Computed values

| compound | system | method | remark | result |
|---|---|---|---|---|
| amorphous SiO2 with 4.1 OH per nm² | reaction [C2H3O2]* + Ru(EtCp)(NC4H4) → EtCp* + [C2H3O2]Ru(NC4H4) (Ru(EtCp)(NC4H4) = (ethylcyclopentadienyl)(pyrrolyl)ruthenium) at a full inhibitor layer of acetic acid (bound by AcOH + OH* → C2H3O2* + H2O; 3.4 per nm²), less one molecule per cell,, 1.45 nm² cell | rev-vdW-DF2//r2SCAN+rVV10 | not checked against measurements; from a constrained structure, not a true saddle; one patch of a glass that a learned potential made; the slab has a lower form | E_TS relative to the separated reactants 2.42 eV; activation barrier relative to the adsorbed state 3.45 eV |
| non-crystalline Si3N4 with 4.3 surface NH2 and 4.3 surface NH per square nanometer | reaction [C4H10N]H* + Ru(EtCp)2 → [C4H10N]Ru(EtCp)* + EtCpH (Ru(EtCp)2 = bis(ethylcyclopentadienyl)ruthenium) at a full inhibitor layer of butylamine (bound by BuNH2 → C4H11N*; 1.7 per nm²), in-plane cell area 1.16 nm² | optB88-vdW//r2SCAN+rVV10 | not checked against measurements; a spectator ligand has slipped on or left its metal; an unconfirmed saddle; its edge-sharing tetrahedra may be unusually reactive; one patch of a glass that a learned potential made; other bonds change too; the slab has a lower form | E_TS relative to the separated reactants 2.08 eV; activation barrier relative to the adsorbed state 3.45 eV |
| amorphous HfO2 with 6.7 OH per nm² | reaction MoO2Cl2 → MoO2Cl* + Cl* at a full inhibitor layer of acetylacetone (enol) (bound by Hacac + OH* → C5H7O2* + H2O; 3.3 per nm²), 1.19 nm² cell | HSE06-D3(BJ)//r2SCAN+rVV10 | not checked against measurements; from a constrained structure, not a true saddle; one patch of a glass that a learned potential made; the top may be a constrained point on the way into the layer | E_TS relative to the separated reactants 0.09 eV; ΔE_TS, inhibited minus uninhibited surface, each at its best site 1.93 eV |
| clean Ru(0001) | reaction HfCp(NMe2)3 → C11H22HfN3* + H* (by C-H scission; HfCp(NMe2)3 = (cyclopentadienyl)tris(dimethylamido)hafnium) at a full inhibitor layer of diethyl sulfide (bound by Et2S → C2H5S* + C2H5*; 2.5 per nm²), less one molecule per cell,, in-plane cell area 1.57 nm² | rev-vdW-DF2//r2SCAN+rVV10 | not checked against measurements | E_TS relative to the separated reactants -0.72 eV; activation barrier relative to the adsorbed state 0.76 eV; ΔE_TS, inhibited minus uninhibited surface, each at its best site 1.61 eV; reaction energy before product desorption, relative to the separated reactants -1.43 eV |